Computed values

## Mg4SSe4Zn (No. 1)
PBEsol+D3(BJ) results
remark: doubtful: it includes the strain energy of another functional's geometry
formation energy: -1.11 eV/atom

## In7AlP7As (Pm), neutral P vacancy (site 2 of 7), 32-atom cell
DSH results
remark: doubtful
net spin magnetization integrated over the cell: 0.000 μ_B
maximum site-projected spin moment: 0.000 μ_B

## AuC2SnZr4 (No. 187)
SOGGA results
D(E) averaged from about 0.4 eV below to about 0.4 eV above EF: 0.530 states/eV per atom

## CuFeHf2 (No. 225), neutral copper vacancy, 32-atom cell, from the pure elements
DFT (PBEsol) results
formation enthalpy: 0.80 eV